Task: estimate the PBEsol result for a substitutional Zn atom in Ge-I (net charge -2 e) (remark: the host's gap nearly or wholly closes in this functional; sensitive to a small gap between the defect's levels).
Answer: on-site force constant of Zn (in any direction) 8.5 eV/Å²

Q: What does HSE06 give for Zn at an interstitial site in diamond (C) (net charge +2 e) (remark: from a small supercell, whose images affect the defect strongly)?
A: The on-site force constant of Zn (in any direction) is 45.7 eV/Å².

Task: estimate the HSE06 result for interstitial Zn in bixbyite In2O3 (space group Ia-3) (charge +2).
Answer: on-site force constant of Zn (softest direction) 8.8 eV/Å², on-site force constant of Zn (intermediate direction) 8.8 eV/Å² and on-site force constant of Zn (stiffest direction) 10.0 eV/Å²

Q: What does HSE06 give for interstitial Zn in BN (space group F-43m) (charge +2) (remark: from a small supercell, whose images affect the defect strongly)?
A: The on-site force constant of Zn (softest direction) is 11.9 eV/Å², the on-site force constant of Zn (intermediate direction) is 32.7 eV/Å² and the on-site force constant of Zn (stiffest direction) is 48.4 eV/Å².